First-principles data

According to HSE, a Si substitutional on Zr adjacent to a Sc substitutional on Zr in baddeleyite (zirconia) (energetically preferred configuration in each charge state) (remark: not checked against measurements) has a lowest principal value of the elastic dipole (positive if it expands the crystal) (charge -1, Fermi level at the valence band top) of -7.5 eV, a middle principal value of the elastic dipole (positive if it expands the crystal) (charge -1, Fermi level at the valence band top) of 1.7 eV and a highest principal value of the elastic dipole (positive if it expands the crystal) (charge -1, Fermi level at the valence band top) of 6.6 eV.
According to r²SCAN, a Sc substitutional on Si adjacent to a B substitutional on Si in 4H-silicon carbide (space group P63mc) (energetically preferred configuration in each charge state) (remark: not checked against measurements) has a lowest principal value of the elastic dipole (positive if it expands the crystal) (charge 0) of -12.4 eV, a middle principal value of the elastic dipole (positive if it expands the crystal) (charge 0) of 1.0 eV and a highest principal value of the elastic dipole (positive if it expands the crystal) (charge 0) of 11.3 eV.
According to r²SCAN, Be on Ga's site next to Si on In's site in CuAu-I ordered InGaAs2 (space group P-4m2) (an ordered alloy, in its lowest form at each charge) (remark: not checked against measurements) has a lowest principal value of the elastic dipole (positive if it expands the crystal) (charge 0) of -12.2 eV, a middle principal value of the elastic dipole (positive if it expands the crystal) (charge 0) of -10.8 eV and a highest principal value of the elastic dipole (positive if it expands the crystal) (charge 0) of -10.7 eV.
At the HSE level, a vacant Ga site adjacent to a Mn substitutional on Ga in wurtzite gallium nitride (energetically preferred configuration in each charge state) (remark: the spin is unsure; not checked against measurements) shows a lowest principal value of the elastic dipole (positive if it expands the crystal) (charge 0) of 0.3 eV, a middle principal value of the elastic dipole (positive if it expands the crystal) (charge 0) of 5.0 eV and a highest principal value of the elastic dipole (positive if it expands the crystal) (charge 0) of 6.3 eV.
At the HSE level, Ge on Y's site next to Ge on Y's site in cubic Y2O3 (space group Ia-3) (in its lowest form at each charge) (remark: not checked against measurements) shows a lowest principal value of the elastic dipole (positive if it expands the crystal) (charge -2, Fermi level at the valence band top) of 4.0 eV, a middle principal value of the elastic dipole (positive if it expands the crystal) (charge -2, Fermi level at the valence band top) of 8.8 eV and a highest principal value of the elastic dipole (positive if it expands the crystal) (charge -2, Fermi level at the valence band top) of 15.1 eV.
At the HSE level, C on O's site next to Sn on Hf's site in monoclinic HfO2 (space group P21/c) (in its lowest form at each charge) (remark: not checked against measurements) shows a lowest principal value of the elastic dipole (positive if it expands the crystal) (charge +2, Fermi level at the valence band top) of -1.2 eV, a middle principal value of the elastic dipole (positive if it expands the crystal) (charge +2, Fermi level at the valence band top) of 16.3 eV and a highest principal value of the elastic dipole (positive if it expands the crystal) (charge +2, Fermi level at the valence band top) of 23.3 eV.
At the HSE level, Ge at an interstitial site in cubic boron arsenide (in the most stable geometry along its diffusion pathway) (remark: not checked against measurements) shows a lowest principal value of the elastic dipole (positive if it expands the crystal) (charge 0) of 19.0 eV, a middle principal value of the elastic dipole (positive if it expands the crystal) (charge 0) of 23.4 eV and a highest principal value of the elastic dipole (positive if it expands the crystal) (charge 0) of 41.5 eV.
According to DD-r²SCAN, an Y substitutional on Zr adjacent to a La substitutional on Zr in zirconium silicate (ZrSiO4) (space group I41/amd) (energetically preferred configuration in each charge state) (remark: the supercell may bias an open shell's anisotropy; not checked against measurements) has a lowest principal value of the elastic dipole (positive if it expands the crystal) (charge 0) of 37.3 eV, a middle principal value of the elastic dipole (positive if it expands the crystal) (charge 0) of 37.7 eV and a highest principal value of the elastic dipole (positive if it expands the crystal) (charge 0) of 48.8 eV.
According to GGA-PBEsol, S at an interstitial site in α-quartz germanium dioxide (in the most stable geometry along its diffusion pathway) (remark: a rival form or path lies close; not checked against measurements) has a lowest principal value of the elastic dipole (positive if it expands the crystal) (charge +2, Fermi level at the valence band top) of 0.6 eV, a middle principal value of the elastic dipole (positive if it expands the crystal) (charge +2, Fermi level at the valence band top) of 3.0 eV and a highest principal value of the elastic dipole (positive if it expands the crystal) (charge +2, Fermi level at the valence band top) of 10.9 eV.
At the r²SCAN level, a vacant Zn site adjacent to an Al substitutional on Zn in sphalerite (zinc sulfide) (energetically preferred configuration in each charge state) (remark: not checked against measurements) shows a lowest principal value of the elastic dipole (positive if it expands the crystal) (charge -1, Fermi level at the valence band top) of -4.7 eV, a middle principal value of the elastic dipole (positive if it expands the crystal) (charge -1, Fermi level at the valence band top) of -4.6 eV and a highest principal value of the elastic dipole (positive if it expands the crystal) (charge -1, Fermi level at the valence band top) of -4.0 eV.
At the HSE level, a Hf substitutional on La adjacent to a F substitutional on O in hexagonal lanthanum oxide (energetically preferred configuration in each charge state) (remark: the supercell may bias an open shell's anisotropy; not checked against measurements) shows a lowest principal value of the elastic dipole (positive if it expands the crystal) (charge -1, Fermi level at the valence band top) of -0.7 eV, a middle principal value of the elastic dipole (positive if it expands the crystal) (charge -1, Fermi level at the valence band top) of 3.4 eV and a highest principal value of the elastic dipole (positive if it expands the crystal) (charge -1, Fermi level at the valence band top) of 7.8 eV.
According to r²SCAN, Si on As's site next to Si on Ga's site in zinc-blende GaAs (space group F-43m) (in its lowest form at each charge) has a lowest principal value of the elastic dipole (positive if it expands the crystal) (charge 0) of -2.4 eV, a middle principal value of the elastic dipole (positive if it expands the crystal) (charge 0) of -2.1 eV and a highest principal value of the elastic dipole (positive if it expands the crystal) (charge 0) of -2.1 eV.
At the r²SCAN level, a single vacancy adjacent to substitutional S in carbon (C) (space group Fd-3m) (energetically preferred configuration in each charge state) shows a lowest principal value of the elastic dipole (positive if it expands the crystal) (charge -1, Fermi level at the valence band top) of -16.4 eV, a middle principal value of the elastic dipole (positive if it expands the crystal) (charge -1, Fermi level at the valence band top) of 21.1 eV and a highest principal value of the elastic dipole (positive if it expands the crystal) (charge -1, Fermi level at the valence band top) of 21.1 eV.
According to r²SCAN, a Zr substitutional on Al adjacent to a Ge substitutional on Al in alpha-alumina (space group R-3c) (energetically preferred configuration in each charge state) (remark: the supercell may bias an open shell's anisotropy; not checked against measurements) has a lowest principal value of the elastic dipole (positive if it expands the crystal) (charge -1, Fermi level at the valence band top) of 19.4 eV, a middle principal value of the elastic dipole (positive if it expands the crystal) (charge -1, Fermi level at the valence band top) of 48.8 eV and a highest principal value of the elastic dipole (positive if it expands the crystal) (charge -1, Fermi level at the valence band top) of 48.8 eV.
At the HSE level, antisite Si on the Hf sublattice adjacent to a La substitutional on Hf in hafnon (hafnium silicate) (energetically preferred configuration in each charge state) (remark: the supercell may bias an open shell's anisotropy; not checked against measurements) shows a lowest principal value of the elastic dipole (positive if it expands the crystal) (charge -2, Fermi level at the valence band top) of 26.8 eV, a middle principal value of the elastic dipole (positive if it expands the crystal) (charge -2, Fermi level at the valence band top) of 31.5 eV and a highest principal value of the elastic dipole (positive if it expands the crystal) (charge -2, Fermi level at the valence band top) of 33.2 eV.
At the DD-r²SCAN level, a Cu substitutional on Zn adjacent to an Al substitutional on Zn in zincite (zinc oxide) (energetically preferred configuration in each charge state) (remark: not checked against measurements) shows a lowest principal value of the elastic dipole (positive if it expands the crystal) (charge 0) of -2.8 eV, a middle principal value of the elastic dipole (positive if it expands the crystal) (charge 0) of -2.1 eV and a highest principal value of the elastic dipole (positive if it expands the crystal) (charge 0) of -1.1 eV.